Calculated properties

Within DFT (r2SCAN), Ca₇Ge₃N₂ in Cmmm is found to have a reflectivity for light of wavelength 450 nm of 38 %, a reflectivity for light of wavelength 550 nm of 37 %, a reflectivity for light of wavelength 633 nm of 38 % and a reflectivity for light of wavelength 650 nm of 40 %.

Within DFT (r2SCAN), ScNi₄B₄ (scandium nickel boride) in P4₂/nmc is found to have a reflectivity for light of wavelength 450 nm of 47 %, a reflectivity for light of wavelength 550 nm of 60 %, a reflectivity for light of wavelength 633 nm of 58 % and a reflectivity for light of wavelength 650 nm of 56 %.